- a single Ni adatom on bare Si(100), with buckled dimers (p(2×2)), unreacted with the surface: HSE06+D3(BJ)//r2SCAN+rVV10 (remark: the same calculation in r2SCAN+rVV10 missed its lab check; may include a change of the surface itself; an atom lies within the surface) binding energy against the free atom (positive if bound) 4.15 eV
- monoclinic ZrO2, Cl–vacancy defect pair (Cl_O–v_O), charge +2, spin 1/2, on the O site with 3 Zr at a mean 2.09 Å and the O site with 3 Zr at a mean 2.09 Å, about C1 symmetry, nucleus: Zr with 6 O at 2.03 to 2.29 Å and 1 Cl at 2.55 Å, 6.07 Å from the atom with the most spin: DD-PBE0 on HSE06 geometries net spin on the atom (in its Voronoi cell) 0.015 electrons
- the reaction SiH3CH3* → CH3* + SiH3* on Si-terminated TaSi2(10-12) precovered with 7.9 CH3O per nm², 1.53 nm² cell: harmonic transition-state theory on r2SCAN+rVV10//rev-vdW-DF2 (remark: the same calculation in rev-vdW-DF2 missed its lab check on clean surfaces' barriers; the surface itself rearranges; the layer rearranges into a lower form than its reference; an adsorbed state may be short-lived; it may split as it lands; the layer has a lower arrangement that the search missed; the barrier may be too high, as the path starts above the reactants' lowest state; counts from the reactant's rearranged layer; the top may be too high, as its layer is in a higher form than the reactant's; the search may have missed a lower arrangement of the layer; may include a further rebuilding of the surface) log10 of the forward rate constant in s⁻¹ (200 °C) -27.6, log10 of the forward rate constant in s⁻¹ (300 °C) -21.0, log10 of the forward rate constant in s⁻¹ (400 °C) -16.4
- ZnO, Mg–vacancy defect pair (Mg_Zn–v_O), spin-polarized, total moment 1 μB at charge state +1 and 0 μB at charge state 0: DD-r2SCAN (remark: one charge is never the lowest (negative U); the pair isn't bound at some charges; such barriers missed their lab check, and real ones can be far lower) Marcus capture barrier (electron capture at charge +1) 0.00 eV, classical capture barrier from the configuration-coordinate curves (hole capture at charge 0) 0.23 eV, Marcus capture barrier (hole capture at charge 0) 0.16 eV
- Ru(Me-amd)2(CO)2 adsorbed on Al-terminated RuAl(100) precovered with 4.3 C2H5 per nm², 1.61 nm² cell, Me-amd: N,N'-dimethylacetamidinate: rev-vdW-DF2 net Bader charge on the adsorbate -0.09 e, work function change on adsorption -1.02 eV, highest harmonic wavenumber of the adsorbate 3054 cm-1
- Al(CH3)2* → Al(CH3)* + CH3* on C-precovered (8.9 nm⁻²) Al/Rh-terminated RhAl(110), slab cell with a surface area of 1.01 nm²: optB88-vdW//rev-vdW-DF2 (remark: this method puts whole depositions too far uphill; the surface itself rearranges; the layer rearranges into a lower form than its reference; the layer has a lower arrangement that the search missed; may include a further rebuilding of the surface; the layer is metastable) reaction energy (each species adsorbed separately) -0.53 eV
- Sc-doped GaSb (F-43m, 5.5×10²⁰ cm⁻³, 3.12% of Ga sites substituted), neutral dopants in a periodic supercell, undoped r2SCAN+rVV10 lattice parameters: r²SCAN (remark: not checked against measurements) calculated change in the band gap from the dopants' lattice strain alone -0.064 eV
- AlN, Zr–Zr defect pair (Zr_Al–Zr_Al), charge +1, spin 1/2, about Cs symmetry, nucleus: Al with 4 N at 1.88 to 1.89 Å, 3.19 Å from the atom with the most spin, mean of 2 alike: r2SCAN on HSE06 geometries (remark: the isotropic part lacks core polarization) isotropic ²⁷Al hyperfine coupling a 12.0 MHz, axial ²⁷Al hyperfine coupling b (A∥ = a + 2b) 0.70 MHz
- Mo2C (Pbcn), interstitial Ga: PBEsol on r2SCAN geometries (remark: not checked against measurements) solution energy (against bulk Ga) 4.50 eV
- hexagonal La2O3 (P-3m1), Fe on La's site, net spin 6 μB at charge +3 and 7 μB at charge +2, in a metastable form at charge +3: DD-r2SCAN (remark: the same atoms are lower as another defect; may be a broken-symmetry spin state; the host also self-traps holes; such barriers missed their lab check, and real ones can be far lower) classical capture barrier from the configuration-coordinate curves (hole capture at charge +2) 0.00 eV, Marcus capture barrier (hole capture at charge +2) 0.00 eV
- gaseous V(vinyl)4, name: tetravinylvanadium: PBE0-D3(BJ)//ωB97X-D3(BJ) (remark: not checked against measurements) vertical ionization energy 7.26 eV, adiabatic ionization energy (the cation is rearranged) 4.61 eV, vertical electron affinity 1.66 eV, adiabatic electron affinity 2.07 eV, anion vertical detachment energy 2.37 eV
- post-reactive complex in the gas-phase reaction of IrF6 with CH3SH to give Ir(CH3S)F5 and HF, on the quartet potential energy surface: ωB97M-V//ωB97X-D3(BJ) (remark: not checked against measurements; strong spin-orbit coupling is left out) enthalpy at 298 K relative to the separated reactants -165.6 kJ/mol